Calculated properties

formula  system  theory  remark  distance from the molecule-derived N to the attacked Si site [Å]
p-OSG (SiCOH) with 2 CH3 per 3 Si (cell composition Si$_{27}$C$_{18}$O$_{45}$H$_{54}$)  reaction Si-CH3 + NH3 → Si-NH2 + CH4 of one molecule with one Si-CH3 bond, at one 1.84 Å bond picked for a low transition state and for a low product, with the attacked Si bonded to 3 O and 1 C, and the leaving C to 3 H and 1 Si at angles of 111°, 111° and 111° to the bond, in the product  r²SCAN+rVV10  the glass is a bond-switching model  1.70
amorphous SiO2 with one OH group to six Si (modelled as Si36O75H6)  reaction Si-OH + NH3 → Si-NH2 + H2O of one molecule with one Si-OH bond, at one 1.61 Å bond picked as typical, with the attacked Si bonded to 4 O, and the leaving O to 1 H and 1 Si at an angle of 123° to the bond, in the product  r²SCAN+rVV10  the glass is a bond-switching model  1.67
amorphous silicon oxyfluoride (SiOF) whose F atomic fraction is 7% (represented by Si$_{36}$F$_8$O$_{68}$)  reaction Si-F + NH3 → Si-NH2 + HF of one molecule with one Si-F bond, at one 1.58 Å bond picked as typical, with the attacked Si bonded to F at 1.58, O at 1.60, O at 1.62 and O at 1.62 Å, and the leaving F to 1 Si, in the product  r²SCAN+rVV10  the glass is a bond-switching model  1.67
hydrogenated amorphous silicon-carbon alloy (a-SiC:H) with 42 at.% H (model composition Si$_{40}$C$_{44}$H$_{60}$)  reaction Si-CH3 + NH3 → Si-NH2 + CH4 of one molecule with one Si-CH3 bond, at one 1.89 Å bond picked as typical, with the attacked Si bonded to 4 C, and the leaving C to 3 H and 1 Si at angles of 104°, 109° and 122° to the bond, in the product  r²SCAN+rVV10  the glass is a bond-switching model  1.73
a-SiCN:H with 21 at.% H (modeled as Si$_{46}$N$_{32}$C$_{26}$H$_{28}$)  reaction Si-H + NH3 → Si-NH2 + H2 of one molecule with one Si-H bond, at one 1.48 Å bond picked as typical, with the attacked Si bonded to 1 H, 1 N and 2 C, and the leaving H to 1 Si, in the product  r²SCAN+rVV10  the glass is a bond-switching model  1.69